Simulation summary

* InGaSe2 (R3m), sheet, 3 layers: DFT-LDA (remark: doubtful) conduction band minimum below the vacuum level 5.00 eV
* Li2MnO2 (P-3m1), (0001) surface, 10.5 Å film: PW91 conduction band minimum below the vacuum level 0.69 eV